At the DFT (PBEsol) level, γ-CuTi-type AgZr shows a density of states within about 0.2 eV of the Fermi energy of 0.560 states/eV per atom, a ⟨v$_{F}$⟩ of 4.955 10⁵ m/s, a direction-averaged Drude plasma frequency of 4.585 eV, an in-plane Drude plasma frequency of 4.691 eV, an ω$_{p}$ ∥ c of 4.368 eV and a (ρλ)_avg over directions of 12.77 10⁻¹⁶ Ω m².
At the DFT (PBE) level, Mo$_{2}$TaNb in Cmmm shows a density of states within about 0.2 eV of the Fermi energy of 0.691 states/eV per atom.
At the DFT (PBE) level, NbTiMo2 in Cmmm shows a density of states within about 0.2 eV of the Fermi energy of 1.089 states/eV per atom and a ⟨v$_{F}$⟩ of 3.800 10⁵ m/s.
According to DFT-LDA, ScNi2Sn in Fm-3m (on the lattice of ScNi2Ga) has a density of states within about 0.2 eV of the Fermi energy of 0.560 states/eV per atom, a ⟨v$_{F}$⟩ of 3.881 10⁵ m/s and a largest local spin magnetic moment μ$_{spin}$ of 0.000 Bohr magnetons.